Simulation summary

When tetragonal Mn₃Cr₂V [P4/mmm] is calculated with r2SCAN meta-GGA (remark: doubtful: a missing or small moment may come from starting with too little spin, or none), the ΔHf is 0.2 eV atom⁻¹.